{"formula": "Cs2NbSeCl5", "sg": "I4mm", "case": "(100) surface, 3.6 Å film", "xc": "DFT (r2SCAN)", "specific surface energy [J/m²]": 0.13}
{"formula": "Ti2PdN(11-20) surface", "sg": "R-3m", "case": "d_slab = 4.4 Å", "xc": "HISS", "calculated bandgap energy [eV]": 0.00}
{"formula": "Ga2AlPAs2", "sg": "C2", "case": "neutral V_As defect (site 3 of 4), 48 atoms/cell", "xc": "PBEsol+D3", "remark": "doubtful: the moment doesn't fit the electron count, so bands are partly filled on this k-mesh", "M_tot per cell [Bohr magnetons]": 0.736, "maximum spin magnetic moment on a single atom [Bohr magnetons]": 0.236}
{"formula": "Sr2MgAu4In3", "sg": "C222", "case": "Cd_Au defect (site 1 of 3), 1 out of 12", "xc": "mBEEF", "remark": "doubtful: it includes the strain energy of another functional's geometry", "substitution energy [eV]": 0.57}
{"formula": "SrMgAg", "case": "(100) film, about 9 Å thick (on the ordered crystal's own axes), with Cu for the outermost Ag", "xc": "DFT (r2SCAN)", "electronic DOS in a window of about ±0.2 eV centered on the Fermi energy [states/eV per atom]": 0.544}
{"formula": "Sn3PtS7Se", "sg": "Cm", "case": "Sb substituting for Sn (next to 6 S), 1 in 6", "xc": "SCAN", "remark": "doubtful: the moment doesn't fit the electron count, so bands are partly filled on this k-mesh", "M_tot per cell [Bohr magnetons]": 0.556, "maximum spin magnetic moment on a single atom [Bohr magnetons]": 0.084}
{"formula": "TaNbP2", "sg": "Pm", "xc": "PBEsol+DMFT", "largest local d moment surviving at long times in the paramagnet [Bohr magnetons]": 0.075, "largest instantaneous d-shell magnetic moment [Bohr magnetons]": 1.710, "m*/m_band": 1.041}
{"formula": "CaCu2Zn2", "sg": "I4/mmm", "case": "(100) surface, 8.2 Å film", "xc": "HSEsol", "calculated bandgap energy [eV]": 0.00}
{"formula": "SiN2", "sg": "Pa-3", "case": "Ge substituting for Si, 1 in 8", "xc": "hybrid DFT (HSE06)", "calculated largest spacing between adjacent energy levels near the Fermi level [eV]": 5.977, "calculated gap between the highest occupied and lowest unoccupied levels [eV]": 5.977}
{"formula": "Ca2Al3Si4", "sg": "P21", "xc": "hybrid DFT (HSE06)", "electronic DOS in a window of about ±0.4 eV centered on the Fermi energy [states/eV per atom]": 0.288}
{"formula": "HfZr3WC5", "sg": "R3m", "case": "neutral Hf_Zr defect (site 2 of 3), 30 atoms/cell", "xc": "DFT (r2SCAN)", "remark": "doubtful: the cells may differ in a second way, such as a distortion that only some of them made, so their differences needn't come from the stated change", "electronic DOS in a window of about ±0.4 eV centered on the Fermi energy [states/eV per atom]": 0.186}
{"formula": "NbS2", "sg": "R3m", "case": "atomically thin sheet, number of layers: 2", "xc": "HISS", "calculated bandgap energy [eV]": 0.00, "measured": "bulk NbS2 (phase not stated): band gap = 0 eV (a metal, no gap)"}